DFT results

Formula	Space group	Case	Functional	Result
Sn4Pd8Sc3Y	R-3m	119Sn Mössbauer resonance	r2SCAN	average Mössbauer isomer shift (IS) referenced to CaSnO3 or SnO2 1.46 mm/s
Sn5AsTe4	I4	-	r2SCAN+rVV10	DOS at the Fermi level (SOC included) 0.36 per eV per atom
Pb3Mg5K2	I4/mmm	-	r2SCAN	density of states at the Fermi energy 0.34 per eV per atom
IrTiLiSi	F-43m	-	r2SCAN	average volume per atom 13.2 Å3/atom
Sn4VHf	I4/mcm	-	r2SCAN	magnetization M 0.16 μB/atom
Zn2Rh3Zr2	C2/m	-	r2SCAN	density of states at the Fermi energy 0.39 per eV per atom
V3Ga	Cmcm	-	r2SCAN	highest spin moment in any atom-centred sphere 0.78 Bohr magnetons; energy of the most stable non-altermagnetic spin configuration with respect to the most stable altermagnetic one -12 meV per magnetic atom
Hf15SiO32	P1	-	r2SCAN	average volume per atom 11.4 Å3/atom
K3SiH7	C2/m	-	r2SCAN shifted to the HSE06 gap	refractive index for 589 nm light polarised at an angle of 22° to the a-axis 1.72; index of refraction for b-polarized light (589 nm) 1.72; refractive index (589 nm, 19° from c) 1.73
Ga4PtBa4	P4_2/nmc	-	r2SCAN	ε_2^inter(3 eV) 11; ε_2^inter(5 eV) 3.8
Pd4Si	Fdd2	-	r2SCAN	worst-axis resistivity scaling figure of merit ρ_0 × λ 16.4 ×10⁻¹⁶ Ω m²
AlTl4F7	C2/m	-	r2SCAN+rVV10	average electron effective mass 0.80 m_e
cubic antiperovskite copper palladium nitride	-	-	r2SCAN	shortest Cu–N bond length 1.92 Å; shortest Pd–Cu bond length 2.72 Å
LaCaNS	R3m	-	r2SCAN	bulk modulus 84 GPa
Al2Ag2Te3Se	C2	-	r2SCAN+rVV10	G 16.9 GPa; Young modulus 45.7 GPa; Poisson ratio 0.35; crystallographic density D_x 5.30 g/cm3; bulk modulus under hydrostatic loading 52.1 GPa; universal anisotropy factor A_U 0.83
Fe2Ni3Pd3	Pmmm	-	r2SCAN	computed band-gap energy 0.00 eV